Calculated properties

carbon (C) (space group Fd3̄m, No. 227), B–vacancy pair, total magnetization (μB): 2 for q = -1, 1 for q = -2 by DFT-HSE06 (remark: the pair isn't bound at some charges; such barriers missed their lab check, and real ones can be far lower) -> activation barrier for capture of an electron at charge -1, Marcus model 0.93 eV
amorphous InGaZnO4 (cooled at 3 K/ps), Zn atom (bonded to 5 O; 3.29 Å from the defect) at an O vacancy with one H 2.4 Å away (charge -1; as H on metal; the missing O was bonded to 2 Ga and 1 Zn; the metals nearest to the vacant site are Zn at 1.4 Å, Ga at 1.4 Å, Ga at 2.0 Å, Zn at 3.4 Å and Zn at 3.7 Å) by DFT-r2SCAN (remark: such values missed their lab check; a learned potential made the glass; it may ionize in a larger cell; metals trap two of the electrons, and in HSE06 such forms are almost never as stable as charge +1) -> zinc-67 quadrupolar coupling C_Q -32.8 MHz, asymmetry ηQ of the quadrupole coupling tensor 0.40
a Si vacancy near the interface of SiO2 on Si0.75Ge0.25(001) strained to Si, 3.5 Å into the Si0.75Ge0.25 from interface 1, at a site bonded to 1 Ge + 3 Si by TASK (remark: one site in one model; shallow levels aren't counted; a nearby site is lower; a lower state of another sort isn't counted; includes a wider rearrangement of the stack) -> stable charge state at the VBM of Si₀.₇₅Ge₀.₂₅ 0.00 e, stable charge state for the Fermi level at the Si₀.₇₅Ge₀.₂₅ conduction band minimum -2 e
4H-SiC(0001), with one OH on each top Si atom, ordered monolayer of the aminosilane C15H36N2Si (O-H* + R-SiMe2(NMe2) → O-SiMe2R* + HNMe2, R = 11-aminoundecyl) by rev-vdW-DF2 (remark: not checked against measurements; on the hexagonally stacked one of this polytype's two terraces; a small difference, which magnifies errors) -> differential reaction energy per molecule from 2.04 to 2.44 molecules/nm² (negative = favorable) 0.5 eV, differential reaction energy per molecule from 2.44 to 3.05 molecules/nm² (negative = favorable) -1.3 eV
OsAl (space group Pm-3m), Fe migration by the vacancy mechanism, on Os's site, paired with a vacancy of Os by optB86b-vdW on r2SCAN geometries (remark: the same calculation in r2SCAN missed its lab check; an upper bound) -> activation energy of diffusion at a fixed vacancy concentration 2.59 eV
zero-bias MIM junction of FE HfO₂(001) (Pca2_1) with Mo(110) on both sides, 8 cation planes thick, bcc Mo strained to fit the film, abrupt single-domain model, polarization counted from cubic fluorite, with 1/2 H added for each outermost cation at its top interface, polarized away from the top interface by RPBE on r2SCAN+rVV10 geometries (remark: not checked against measurements; includes any change in the interface's reconstruction) -> energy of hydrogenating the interface from its stoichiometric state, referenced to H₂ at 0 K, uncorrected -0.25 eV per H added
iridium(IV) oxide (IrO₂) (space group P4₂/mnm, No. 136), rutile structure, shear on the (110) plane in the [001] direction, remaining stresses relaxed to zero by DFT-r2SCAN -> shear modulus G at small strain 117 GPa
rutile SnO2 (space group P42/mnm), In on Sn's site next to Sb on Sn's site, charge +1, spin 1/2, about Cs symmetry, nucleus: Sn with 6 O at 2.07 to 2.08 Å, 3.7 Å from the atom with the most spin by r2SCAN on HSE06 geometries (remark: the isotropic part lacks core polarization) -> Fermi contact term of the ¹¹⁹Sn hyperfine interaction 24.6 MHz, anisotropic part (A∥ − a)/2 of the ¹¹⁹Sn hyperfine interaction -0.39 MHz
RuTi (space group Pm3̄m, No. 221), Ti-site Zr by DFT-r2SCAN -> net Bader charge of zirconium 1.54 e, magnetic moment on the Zr atom 0 μB, relaxation volume 6.0 Å³, shortest Zr-Ru interatomic distance 2.70 Å, shortest Zr-Ti interatomic distance 3.10 Å
fourth first-order saddle point for hydrolytic rupture of the Si-O bond of the Si(OSiH₃)(OH)₂-OH cluster (a model of SiO₂) in aqueous solution, 3 further explicit waters, in pure water, associative path; at this point: Si-O breaks by ωB97M-V/SMD//B3LYP-D4 -> Si-O Wiberg bond order (bond to the leaving group) 0.22, IAO net charge q(Si) of the central atom 1.91 e, leaving-oxygen IAO charge -0.74 e
α-PdCl2(110), reaction Pd* + 2 Cl* + THF(g) → Pd vacancy + PdCl2(THF)(g) at a top Pd atom (originally bonded to 4 Cl), 1.55 nm² cell by rev-vdW-DF2//r2SCAN+rVV10 (remark: not checked against measurements) -> overall reaction energy per atom removed 3.44 eV
monoclinic hafnium dioxide, Hf-site In paired with Hf-site Nb, total magnetization (μB): 0 for q = 0, 1 for q = -1 by DD-r2SCAN (remark: the host also self-traps holes; such values missed their lab check) -> Eem^vert (h⁺ capture, initial q = -1) 3.42 eV, vertical photoionization energy for hole emission from charge state 0 5.34 eV
Ni(CH₂CHCH₂)₂(g) + 3 Al(CH₃)₃(g) → NiAl(s) + 2 Al(CH₂CHCH₂)(CH₃)₂(g) + 5 CH₃(g) by ωB97M-V with measured sublimation enthalpies and rev-vdW-DF2's formation energy of the solid (remark: this method missed its lab check) -> ΔHr at 298 K 6.03 eV
reaction RuCp2* → Ru(cyclo[CCHCHCHCH])(Cp)* + H* on Ru(10-15) precovered with 8.9 O per nm², A = 1.69 nm² by RPBE//rev-vdW-DF2 (remark: the layer has a lower arrangement that the search missed; the layer rearranges into a higher form than its reference, and a lower one may exist; the search may have missed a lower arrangement of the layer; it binds differently on the clean surface) -> transition-state destabilization relative to the clean surface, both energies referenced to the gas (positive = less stable) 2.78 eV
free-standing La₂O₃ (0001) thin film of 4 cation layers (hexagonal, P-3m1), N-substituted ending, 1 replacements of 3 O by 2 N per face per 53 Å² cell, 2×2, hkl relative to a 3.9 Å × 3.9 Å × 6.1 Å cell by PBEsol on r2SCAN+rVV10 geometries (remark: not checked against measurements) -> γ_surf (mean of both faces, relative to the crystal and free NH3 and H2O at 0 K) 2.8 J/m^2, energy relative to the bulk hexagonal (P-3m1) phase and free NH3 and H2O at 0 K 1172.2 meV per cation, reaction energy per 3 O replaced by 2 N in the bare film, consuming NH₃ and releasing H₂O (negative if favorable) 6.729 eV, vacuum-level difference ΔE_vac between the two sides (absolute value) 0.00 eV
α-aluminium oxide, Al-site Ca paired with O-site N, charge 0, atom: Ca with 5 O at 2.10 to 2.42 Å and 1 N at 2.21 Å, part of the defect by PBEsol ΔSCF on r2SCAN geometries (remark: such values missed their lab check, which had only other elements) -> Ca 2p binding energy minus that of calcium substituting for aluminum in charge state -1 1.03 eV
clean bixbyite In₂O₃(111), reaction In(SCH3)* + CH3SH(g) → In(SCH3)2* + H* (on O) at a top In atom (originally bonded to 5 O), cell area 1.78 nm² by HSE06-D3(BJ)//r2SCAN+rVV10 (remark: not checked against measurements; a state may be metastable) -> reaction energy of the ligand's uptake -1.26 eV
near-interfacial V_N in an amorphous Al₂O₃/Si₃N₄ bilayer, both layers amorphous, at a depth of 3.1 Å in amorphous Si₃N₄ from interface 2, 3-fold coordinated by Si by DFT-r2SCAN (remark: one site in one model; a metastable level in HSE06; not converged with the cell's size; the same calculation in HSE06 missed its lab check) -> (+1/0) charge transition level above the VBM of amorphous Si₃N₄ 2.45 eV
bare β-Ga₂O₃(010), ordered monolayer of the amine C4H11N (R-NH2 → RNH2*, R = butyl), grafting density 4.37 molecules/nm², 3 per simulation cell by rev-vdW-DF2 (remark: this kind of calculation missed its lab check; such changes were mostly too negative; includes a rearrangement of the surface) -> ΔWF upon coating (vacuum-level offset, band bending not included) -2.44 eV
pristine (101̄0) face of AlN, ordered monolayer of the phosphonic acid C12H11O3P (R-PO(OH)2 → RPO3H* + H*, R = biphenyl-4-yl, H* on a surface anion), grafting density 3.24 molecules/nm², 1 per simulation cell by BEEF-vdW on rev-vdW-DF2 geometries (remark: this kind of calculation missed its lab check; such changes were mostly too negative; protons moved, so the layer isn't quite the equation's product) -> ΔWF upon coating (vacuum-level offset, band bending not included) 1.25 eV
(001)-oriented polar orthorhombic Hf₀.₅Zr₀.₅O₂ (space group Pca2_1) between short-circuited tantalum-terminated TaN(111) electrodes, 8 cation planes thick, ordered alloy, rock-salt TaN strained to fit the film, abrupt single-domain model, polarization counted from cubic fluorite, with 1/2 O removed and 1/2 F added for each outermost cation at its top interface, polarized toward the top interface by r2SCAN+rVV10 (remark: not checked against measurements; an electrode reconstructed) -> P⊥ (E = 0, mid-film structure, vs. cubic fluorite) 61.4 μC/cm2, electric displacement field at the center of the film 63.3 μC/cm2, mid-film ε⊥ (vs. bulk clamped to the film's in-plane lattice) -0.4 %
V_O complex with 2 N replacing 2 neighboring O, near the a-HfO₂/a-SiO₂ interface, a-HfO₂ side of interface 1, d = 1.2 Å by DFT-r2SCAN (remark: one site in one model; a metastable level in HSE06; involves a charge at which two N have bonded as N2 or its anion; a nearby site is lower; a lower state of another sort isn't counted; the defect moves or rebonds away from this site; includes a wider rearrangement of the stack; an unsure charge correction; the same calculation in HSE06 missed its lab check) -> (+4/+3) charge transition level above the VBM of amorphous HfO₂ 1.78 eV
arsenic vacancy near the interface between Al₂O₃ and Ga-terminated GaAs(001), interface 1 (Al₂O₃ on the upper cation-terminated (001) face of GaAs), 7.6 Å into GaAs, bonded to 4 Ga by DFT-HSE06 (remark: one site in one model; the defect moves or rebonds away from this site; not converged with the cell's size; this method missed its lab check) -> energy of the -1/-3 transition level relative to the valence-band edge of GaAs 0.98 eV, thermodynamic transition level (-1/-3), energy below the conduction band edge of GaAs 0.27 eV, (-1/-3) charge transition level above the VBM of amorphous Al₂O₃ 3.71 eV, CTL (-1/-3) depth below the a-Al₂O₃ CBM 1.73 eV
Pt(acac)2* + O* → Pt(acac)* + CH₃C(O)₂CHC(CH₃)O* on Pt(111), acac: acetylacetonate by RPBE//rev-vdW-DF2 (remark: this method puts whole depositions too far uphill) -> reaction energy E_rxn, non-interacting separate adsorbates -0.24 eV